First-principles data

HISS run on InRhO4 (No. 14) finished: VRH shear modulus G = 92.46 GPa, modulus of elasticity (Hill average) = 242.1 GPa, VRH Poisson's ratio = 0.309, polycrystalline longitudinal elastic wave velocity vl = 6.952 km s⁻¹, transverse elastic wave velocity in the polycrystal = 3.653 km s⁻¹, Debye temperature (elastic) = 542.7 K